* La6Mg23Te (#225): r2SCAN meta-GGA calculated band gap with spin-orbit coupling 0.00 eV
* Sc2Hf5Zr5 (#12): r2SCAN meta-GGA calculated band gap with spin-orbit coupling 0.00 eV